DFT results

CuPt-ordered InGaP2 in R3m, +2% biaxial strain in the (10-10) plane; r²SCAN; energy relative to the unstrained cell: 8.526 meV/atom; mean in-plane stress, positive in tension: 2.953 GPa
InAlPAs in P3m1, -4.5% uniaxial strain along [1-100], other dimensions held; PET-OMat-S (machine-learned potential); energy relative to the unstrained cell: 18.35 meV/atom; uniaxial stress, positive in tension: -5.329 GPa
MgCdSi2P4 in I-4, -2.4% biaxial strain in the (001) plane; GGA-PBEsol; energy relative to the unstrained cell: 7.216 meV/atom; mean in-plane stress, positive in tension: -2.384 GPa
Mo2SSeTe2 in R3m, +2.4% biaxial strain in the (0001) plane; r2SCAN+rVV10 (remark: doubtful: two programs disagree under rVV10); energy relative to the unstrained cell: 14.87 meV/atom